{"formula": "BaCa3Rh8In4", "sg": "R-3m", "xc": "SevenNet-l3i5 (machine-learned potential)", "elastic Debye temperature [K]": 188.7}
{"formula": "Au7Cd3", "sg": "C2/m", "xc": "PET-MAD-S 1.6 (machine-learned potential)", "elastic Debye temperature [K]": 130.1}
{"formula": "TiNiAl2", "sg": "Cmcm", "xc": "DFT (PBEsol)", "elastic Debye temperature [K]": 529.8}
{"formula": "TaW3Mo4", "sg": "P2/m", "xc": "PET-OMat-S (machine-learned potential)", "elastic Debye temperature [K]": 373.6}